DFT results

1. bare Si(100) in the p(2×2) buckled-dimer reconstruction, surface Si atom (bonded to 3 Si, and to N of the adsorbate; 0.3 Å below the adsorbate-free surface's top heavy atom; one of 2 alike) beside intact adsorbed Al(NMe2)3, coverage 0.85 per nm²: r²SCAN on r²SCAN+rVV10 geometries ground-state Bader charge of Si 0.42 e, QTAIM charge of Si in the presence of the core hole, including the hole's charge -0.48 e, initial-state Si 2p3/2 CLS range over like atoms (max − min) 0.08 eV
2. monoclinic hafnium oxide, C interstitial defect (C_i), net spin 0 μB at charge 0 and 1 μB at charge -1, in a metastable form at charge -1: HSE06 (remark: one charge is never the lowest (negative U); the host also self-traps holes; such values missed their lab check) free-to-bound emission linewidth at 0 K (hole capture in charge state -1) 0.59 eV
3. aqueous oxidation of the Si-Sb bond of SiH2(OH)-SbH2 (a cluster model of antimony-doped silicon) by peracetic acid, 3 further explicit waters, etchant at 1 mol/L, multistep oxidation: LC-ωPBE-D3(BJ)/SMD//B3LYP-D4 (remark: this method missed its lab check) G_rel of the reactant complex (RC) at 25 °C, with the infinitely separated reactants set to zero 17.6 kJ/mol, Gibbs energy of the first transition state relative to the separated reactants (Sb-O forms and O-O breaks, 25 °C) 105.4 kJ/mol, Gibbs energy of the first intermediate relative to the separated reactants (with the bond whole after the oxidant has split, 25 °C) -247.5 kJ/mol, Gibbs energy of the second intermediate relative to the separated reactants (with the bond whole after the oxidant has split, 25 °C) -235.6 kJ/mol, Gibbs energy of the third transition state relative to the separated reactants (Si-O forms and Si-Sb breaks, 25 °C) -185.0 kJ/mol, ΔG of the product complex vs. separated reactants (25 °C) -405.6 kJ/mol
4. the aqueous cleavage of the Ga-N bond of Ga(OH)2(H2O)-NHGa(OH)2(H2O) (a cluster model of GaN) by oxalic acid, 3 further explicit waters, etchant at 1 mol/L, a path on which the metal first binds the new group: PBE0-D3(BJ)/SMD//B3LYP-D4 (remark: this method missed its lab check; the change with temperature is unreliable; rough, as its top isn't a saddle; the metal has fewer neighbors than in many solids, so may react far more easily than its film; the metal may hold too few waters; ωB97M-V's barriers on metals are below measured ones; forms with a further bridge, which can be much lower, were left out) log10 of the Eyring rate constant per bond (s⁻¹) at 80 °C and 1 M etchant 2.7
5. cubic yttrium oxide (space group Ia-3), missing Y atom (v_Y), charge -2, spin 1/2, on the Y site with 6 O at a mean 2.28 Å, about C1 symmetry, nucleus: O with 4 Y at 2.27 to 2.37 Å, 2.76 Å from the atom with the most spin: r²SCAN on HSE06 geometries (remark: this charge is never the stable one) nuclear quadrupole coupling constant of ¹⁷O -0.78 MHz, local spin population from Voronoi analysis 0.062 electrons
6. beta-Si3N4 (space group P63/m), Ta on Si's site, charge +1, no free-carrier scattering, 1e20 defects/cm³: PBEsol (partly with r²SCAN force constants) + T-matrix and Boltzmann transport (remark: the same calculation in r2SCAN missed its lab check on dopants that give free carriers; the defect's scattering is probably a little low; this method makes the pure crystal's conductivity far too high) average inverse phonon lifetime due to defects at 2 THz 19 ns⁻¹, average inverse phonon lifetime due to defects at 3 THz 380 ns⁻¹, average inverse phonon lifetime due to defects at 4 THz 420 ns⁻¹, average inverse phonon lifetime due to defects at 6 THz 120 ns⁻¹, average inverse phonon lifetime due to defects at 8 THz 120 ns⁻¹, average inverse phonon lifetime due to defects at 12 THz 100 ns⁻¹
7. 4H-SiC (space group P6₃mc) in which Ga replaces 2.78% of the C atoms (1.3×10²¹ cm⁻³), periodic array of neutral dopants, site beside 4 Si (hexagonal), at the undoped r2SCAN lattice, site symmetry 3m, no spin-orbit coupling: LAK on r²SCAN geometries (remark: not checked against measurements; another form is close in energy, and other methods may prefer it; the valence band edge is ill-defined) computed mean energy of the third-lowest minority-spin impurity band in the gap (above the valence band edge) 1.51 eV, computed bottom of the third-lowest minority-spin impurity band in the gap (above the valence band edge) 1.17 eV, computed top of the third-lowest minority-spin impurity band in the gap (above the valence band edge) 1.79 eV, filling of the third-lowest minority-spin impurity band in the gap 20 %, share on Ga of the third-lowest minority-spin impurity band in the gap 31 %, share on Ga's neighbors of the third-lowest minority-spin impurity band in the gap 27 %
8. Si0.5Ge0.5(100)-(2×1) slab whose dimer atoms each carry one H, Cl atom (bonded to Si of the surface) of reacted ClF3 (split into Cl (on Si) and 3 × F (on Si)), coverage 0.82 per nm²: r²SCAN ΔSCF on r²SCAN+rVV10 geometries (remark: not checked against measurements; one random arrangement of the alloy; other products may be lower) E_B(Cl 2p3/2) − E_B(Cl 2p3/2 of Cl bonded to 3 F in gas-phase ClF3) -9.02 eV, Cl 2p3/2 initial-state shift vs. Cl bound to 3 F in ClF3(g) -6.36 eV, Cl 2p3/2 core-level shift minus its initial-state part, relative to Cl bonded to 3 F in gas-phase ClF3 -2.66 eV
9. FeF⁺ + F + 2e⁻ channel in electron ionization of gaseous FeF2: B2GP-PLYP-D3(BJ)//ωB97X-D3(BJ) (remark: not checked against measurements) E_th (thermochemical, 0 K) 13.91 eV
10. single Ni atom on free-standing monolayer 1H-WS2 with one S of the top layer substituted by O, at the transition state for passing through: r²SCAN+rVV10 energy cost of deforming the sheet 3.77 eV
11. gas-phase reaction Co(CH2CHCH2)(CO)3 → Co(CO)3 + CH2CHCH2: a collision-limit estimate on r²SCAN-D4//PBE0-D3(BJ) with Lindemann falloff (remark: not checked against measurements) log10 of the upper limit to the rate constant in s⁻¹ at 300 °C in 100 Pa of N2 -1.5
12. cyclo[C(C(C)(CH3))CCC(CH2)CHCH]* on Ru(0001): rev-vdW-DF2 (remark: this method missed its lab check) formation energy ΔE_f with respect to gaseous CH4 and H2 8.91 eV